Simulation summary

Task: estimate the PBEsol result for CsFeI$_{3}$ in P6$_{3}$/mmc, No. 194 (magnetic ordering: ferromagnetic).
Answer: V/N 36 Å³ per atom

Task: estimate the r2SCAN result for Mn$_{4}$NiC$_{2}$As in P$\bar{6}$m2, No. 187 (biaxially strained by +1.6% in the (11$\bar{2}$0) plane) (remark: doubtful).
Answer: E$_{strain}$ 2.616 meV per atom and mean in-plane stress (negative in compression) 2.302 GPa